DFT results

- C15 NbCr₂ in No. 227, Cd_Cr center, on 1 of 16 sublattice sites: MACE-MPA-0 (machine-learned potential) substitution energy 1.78 eV
- LiGaSi₂O₆ clinopyroxene in No. 15, Bi_Si center, on 1 of 8 sublattice sites: SOGGA (remark: doubtful: it includes the strain energy of another functional's geometry) substitution energy 7.57 eV
- barium disilicide in No. 212, Sr_Ba center, on 1 of 8 sublattice sites: PBEsol substitution energy 0.07 eV
- CaTi₂O₄ in No. 63, Lu_Ca center, on 1 of 6 sublattice sites: r2SCAN substitution energy 0.15 eV
- cesium sodium iron chloride in No. 139, Se_Cl center, on 1 of 18 sublattice sites: AM05 (remark: doubtful: it includes the strain energy of another functional's geometry) substitution energy 2.41 eV
- GaBP₂ in No. 115, Si_P center, on 1 of 16 sublattice sites: PBEsol substitution energy 1.12 eV
- NbW₂S₃Se₃ in No. 156, Sb_Nb center, on 1 of 4 sublattice sites: PET-OMat-S (machine-learned potential) (remark: doubtful: it includes the strain energy of another functional's geometry) substitution energy 4.42 eV
- BaCd₂ in No. 74, La_Ba center, on 1 of 8 sublattice sites: vdW-DF3-opt1 (remark: doubtful: it includes the strain energy of another functional's geometry) substitution energy 0.20 eV
- CaY2Al9 in R-3m, Hf substituting for Ca, 1 in 4: PET-OMAD-S (machine-learned potential) substitution energy 0.89 eV
- Hf2TlC in P63/mmc, Sn substituting for Tl, 1 in 8: PET-MAD-S 1.6 (machine-learned potential) substitution energy -0.49 eV
- Sr₂Pd₄InAs₃ in No. 21, Pt_Pd center (site 1 of 3), on 1 of 12 sublattice sites: r²SCAN+rVV10 (remark: doubtful: it includes the strain energy of another functional's geometry) substitution energy 0.11 eV
- Ag₃SiTe₄ in No. 121, Al_Si center, on 1 of 5 sublattice sites: HSE06 substitution energy -0.56 eV
- InAl3P2As2 in Cm, Sb substituting for P (next to 3 Al and 1 In), 1 in 8: HSE06 substitution energy 0.98 eV
- Cu₂InBi₂Se₂O₄ in No. 139, Ge_In center, on 1 of 4 sublattice sites: r²SCAN+rVV10 substitution energy 1.31 eV
- diniobium carbide in No. 164, Si_C center, on 1 of 9 sublattice sites: SevenNet-0 (machine-learned potential) substitution energy 2.66 eV
- wolframite-type scandium tantalate, Br_O center (next to 2 Sc and 1 Ta), on 1 of 16 sublattice sites: r²SCAN+D3(BJ) (remark: doubtful: it includes the strain energy of another functional's geometry) substitution energy 6.19 eV